First-principles data

We ran Boltzmann equation in r2SCAN, with Si's mass set to 72.6 on TiSi₂O₆ (C2/c) (temperature: 300, grain: 20, mass of: Si, mass: 72.6) and found that its share of the lattice thermal conductivity that is tunnelling between modes at 300 K by the Boltzmann equation in r2SCAN, with one element's mass changed is 4.13 %, its share of the heat-carrying phonons' scattering that is by four-phonon collisions at 300 K by the Boltzmann equation in r2SCAN, with one element's mass changed is 9.6 %, its free path beyond which half of the heat is carried at 300 K by the Boltzmann equation in r2SCAN, with one element's mass changed is 40.7 nm, its lattice thermal conductivity along a at 300 K by the Boltzmann equation in r2SCAN, with one element's mass changed is 8.55 W/(m K), its lattice thermal conductivity along b at 300 K by the Boltzmann equation in r2SCAN, with one element's mass changed is 8.15 W/(m K) and its lattice thermal conductivity along c at 300 K by the Boltzmann equation in r2SCAN, with one element's mass changed is 13.28 W/(m K).

We ran GGA-PBEsol on Sc₅In (Cmcm) and found that its formation energy is -0.20 eV/atom.

We ran r2SCAN+U on CaLaCrVO6 (Pc) and found that its density is 5.55 g/cm³ and its energy above competing phases is 11 meV/atom.

When Li₂ZnS₂ (P3m1) is calculated with r²SCAN, the electronic permittivity by r2SCAN is 4.74.

When ScIn₃S₆ (I4₁/amd) (temperature: 900, bands: hse06, carriers: holes, doping: 19) is calculated with perturbation theory (r2SCAN), the electronic permittivity, as AMSET was given it is 6.4.

We ran r²SCAN on the (100) surface of Nb4NiGe (I422) (no spin) and found that its work function is 3.47 eV.

We ran r2SCAN, at 300 K with vibrations on TiNb2C2 (C2/c) and found that its volume at 300 K with vibrations by r2SCAN is 12.97 Å³ per atom.

When BiInTe2 (R-3m) is calculated with r2SCAN+rVV10, the magnetic moment is 0.00 μB/atom.

We ran r²SCAN on ScAg₃ (Pmmn) and found that its width of the hyperbolic range of photon energy is 0.00 eV, its chroma C* is 13, its lightness L* is 77, its redness a* is 1, its yellowness b* is 13 and its least plasma energy over polarisations is 3.70 eV.

We ran r²SCAN on MnGa₂ (P4/mmm) and found that its mean ε2 of the transitions between bands from 800 to 2500 nm is 12.8, its mean absorption of a small sphere in water from 700 to 1350 nm is 8.93 μm² per μm³ and its mean absorption of a small sphere in water from 400 to 700 nm is 9.8 μm² per μm³.

When HgCdTe2 (R3m) (temperature: 300) is calculated with Boltzmann equation in PET-MAD, on a structure that the potential relaxed and DFT didn't, the share of the lattice thermal conductivity that is tunnelling between modes at 300 K by the Boltzmann equation in a learned potential is 4.76 %, the share of the heat-carrying phonons' scattering that is by four-phonon collisions at 300 K by the Boltzmann equation in a learned potential is 43.0 %, the free path beyond which half of the heat is carried at 300 K by the Boltzmann equation in a learned potential is 57.6 nm, the lattice thermal conductivity along a at 300 K by the Boltzmann equation in a learned potential is 1.48 W/(m K), the lattice thermal conductivity along b at 300 K by the Boltzmann equation in a learned potential is 1.48 W/(m K) and the lattice thermal conductivity along c at 300 K by the Boltzmann equation in a learned potential is 1.46 W/(m K).

We ran r2SCAN+rVV10 on ordered MgTe₀.₇₅S₀.₂₅ (P-4m2) and found that its bulk modulus is 43 GPa.

When gamma-Nb4N3 (I4/mmm) is calculated with r²SCAN, the bulk modulus is 301 GPa.

When Li₄Ni₃Ti₃O₇(TeO₆)(TeO₃) (Cm) is calculated with HSE, the calculated band gap is 2.87 eV.

When CaRuO₄ (Pbcn) is calculated with r²SCAN, the density is 4.32 g/cm³, the energy above competing phases is 3 meV/atom and the cohesive energy is 5.11 eV/atom.

When half-Heusler ScNiSb is calculated with derived from AMSET without the carriers' screening of phonons (r2SCAN's bands fitted to HSE06's, with spin-orbit coupling), and from the phonons' Boltzmann equation (r2SCAN), the peak figure of merit with electrons at 600 K for the lattice scaled from 300 K is 0.587.